{"formula": "BaAl₂P₂", "sg": "P6₃/mmc", "case": "(112̄0) facet, 6.0 Å thin film", "xc": "BLYP", "electron affinity [eV]": 2.32}
{"formula": "indium metal", "sg": "R3̄m", "case": "(101̄1) facet, 8.6 Å thin film", "xc": "GGA-PBE", "density of states within about 0.2 eV of the Fermi level [states/eV per atom]": 0.497}
{"formula": "NiCuAl₂", "sg": "P4/mmm", "case": "neutral Cu on the Ni site, 32-atom cell, chemical potentials of the pure elements", "xc": "MACE-MPA-0 (machine-learned potential)", "formation energy [eV]": 1.01}
{"formula": "FeCoMn₂", "sg": "F4̄3m", "case": "(110) facet, 4.0 Å thin film", "xc": "GGA-PBE", "mean distance to the nearest neighbour [Å]": 2.370, "distance between the film's outermost nuclei [Å]": 2.868, "shortest distance between two atoms [Å]": 2.254}